Computed values

compound & space group & system & theory & remark & result \\
\hline
diamond cubic silicon & Fd-3m & B interstitial & HSE06 hybrid DFT & - & d$_{NN}$(B–Si) at q = -1 1.94 Å \\
Cu (copper) & Fm-3m & pair of substitutional Ru and F atoms on the Cu sublattice, 108-site supercell, 4.34 Å apart, on lattice sites 4.37 Å apart, sharing 1 host neighbour & PBEsol on rescaled r²SCAN geometries & the same calculation in r2SCAN missed its lab check on indium's pairs in Cu and Ag & binding energy (positive for attraction) 0.029 eV \\